silver tin selenide (Ag₄Sn₃Se₈) (space group R-3m) by r2SCAN+rVV10 → rms displacement at 298 K (Ag, c) 0.126 Å, rms displacement at 298 K (Ag, perpendicular to c) 0.180 Å, rms displacement at 298 K (Sn, c) 0.146 Å, rms displacement at 298 K (Sn, perpendicular to c) 0.115 Å, rms displacement at 298 K (Se, c) 0.133 Å, rms displacement at 298 K (Se, perpendicular to c) 0.124 Å
Ba3V4O13 (space group C2/c) by r²SCAN → rms displacement at 298 K (Ba, a) 0.100 Å, rms displacement at 298 K (Ba, b) 0.116 Å, rms displacement at 298 K (Ba, c) 0.119 Å, rms displacement at 298 K (V, a) 0.104 Å, rms displacement at 298 K (V, b) 0.102 Å, rms displacement at 298 K (V, c) 0.113 Å
Y₃ONSe₂ (space group C2/m) by r²SCAN → rms displacement at 298 K (Y, a) 0.075 Å, rms displacement at 298 K (Y, b) 0.070 Å, rms displacement at 298 K (Y, c) 0.075 Å, rms displacement at 298 K (O, a) 0.077 Å, rms displacement at 298 K (O, b) 0.078 Å, rms displacement at 298 K (O, c) 0.081 Å
lead titanium oxide (PbTi₃O₇) (space group P2₁/m) by r²SCAN → rms displacement at 298 K (O, a) 0.080 Å, rms displacement at 298 K (O, b) 0.084 Å, rms displacement at 298 K (O, c) 0.079 Å
intermetallic TaFe₂ (space group P6₃/mmc) by r²SCAN → rms displacement at 298 K (Ta, c) 0.065 Å, rms displacement at 298 K (Ta, perpendicular to c) 0.065 Å, rms displacement at 298 K (Fe, c) 0.060 Å, rms displacement at 298 K (Fe, perpendicular to c) 0.061 Å
Y₃(SeO₃)₄F (space group P6₃) by r²SCAN → rms displacement at 298 K (Y, c) 0.078 Å, rms displacement at 298 K (Y, perpendicular to c) 0.096 Å, rms displacement at 298 K (Se, c) 0.096 Å, rms displacement at 298 K (Se, perpendicular to c) 0.094 Å, rms displacement at 298 K (O, c) 0.113 Å, rms displacement at 298 K (O, perpendicular to c) 0.125 Å
KNaV2O6 (space group C2/c) by r²SCAN → rms displacement at 298 K (K, a) 0.177 Å, rms displacement at 298 K (K, b) 0.125 Å, rms displacement at 298 K (K, c) 0.146 Å, rms displacement at 298 K (Na, a) 0.130 Å, rms displacement at 298 K (Na, b) 0.138 Å, rms displacement at 298 K (Na, c) 0.122 Å
CsRbCa2Bi2 (space group P4mm) by r2SCAN+rVV10 → rms displacement at 298 K (Bi, c) 0.139 Å, rms displacement at 298 K (Bi, perpendicular to c) 0.127 Å